HSE06 gives Yb2Mn2O7 pyrochlore a computed energy gap of 2.7 eV.

HSE06 gives Cd2Sn2As3P (C2) a computed energy gap of 0.5 eV.

r2SCAN+U gives LiV(SO4)2 (P1) a computed energy gap of 1.4 eV.

HSE06 predicts that CsMgVBr6 (C2) has a computed energy gap of 2.6 eV.